ZrCu₂Ga (Fm3̄m, #225), Si_Ga center, 1 out of 8
functional: rev-vdW-DF2
remark: doubtful: it includes the strain energy of another functional's geometry
substitution energy: 0.56 eV